[r2SCAN+U] TlSn2VF8 (P-1): electron effective mass = 12.00 m0
[r2SCAN+U+rVV10] Cs3Hg2MnCl9 (R-3m): electron effective mass = 0.41 m0
[r2SCAN+rVV10] C13H8CuN7S (P21/m): electron effective mass = 26.00 m0
[r2SCAN+rVV10] C6H10O5 (P21): electron effective mass = 11.00 m0
[r2SCAN+rVV10] C5H2F2N2O3 (P21/c): electron effective mass = 3.60 m0
[r2SCAN+U] Na2CdNiCl6 (R3): electron effective mass = 6.10 m0
[r2SCAN+rVV10] CsLi3Np2S6 (C2/m): electron effective mass = 11.00 m0
[r²SCAN] Na6(PO4)2·H2O (C2/c): electron effective mass = 0.50 m0
[r²SCAN] Na2LaYS4 (P2/m): electron effective mass = 0.67 m0
[r2SCAN+rVV10] LiAgSr2Br6 (R3): electron effective mass = 0.38 m0
[r²SCAN] CaIn2P2 (P63/mmc): electron effective mass = 0.29 m0
[r2SCAN+rVV10] K2PbZrTe4 (P2/m): electron effective mass = 0.56 m0